Calculated properties

hydroxylated α-cristobalite SiO$_2$(101) (single silanols, 4.9 OH/nm²), reaction O-W(NtBu)2(NMe2)* + NH3 → O-W(NtBu)(NH2)(NHtBu)(NMe2)* (addition across a double bond; following O-H* + W(NtBu)2(NMe2)2 → O-W(NtBu)2(NMe2)* + HNMe2; the grafted W is bonded to one O of the surface), 1.63 nm² cell by r2SCAN+rVV10 -> zero-point correction to the transition-state energy (relative to the separated reactants) -0.03 eV, zero-point correction to the reaction energy (from the separated reactants to the product) 0.13 eV
Al substituting for the C atom at a dangling-bond site (three Si back bonds) near the interface between SiO$_2$ and the polar faces of 4H-SiC, 0.9 Å into the 4H-SiC from interface 2, the C face, (000-1), of 4H-SiC against SiO2 by hybrid DFT (HSE06) (remark: one site in one model; shallow levels aren't counted; includes a wider rearrangement of the stack; its depth differs with its charge) -> stable charge with the Fermi level at the VBM of 4H-SiC 4 e, stable charge with the Fermi level at the CBM of 4H-SiC -1 e